Simulation summary

r2SCAN run on PdLi2Ge (F-43m) finished: atomic volume = 13.7 Å³ per atom